DFT results

Q: What does r2SCAN+rVV10 give for RbCaZnCl5 (C2/c, no. 15)?
A: The heat of formation is -2.2 eV per atom.

Task: estimate the r2SCAN result for Mn5Se8 (P-3m1).
Answer: heat of formation -0.7 eV per atom

Task: estimate the r2SCAN result for NiRh4AuGa2 (P4/mmm).
Answer: heat of formation -0.3 eV per atom

Task: estimate the r2SCAN+rVV10 result for Cs3RbK4I8 (R-3m).
Answer: heat of formation -1.7 eV per atom